Al2InSb3 (I-4m2) / DFT (LDA) / me* 0.05 m0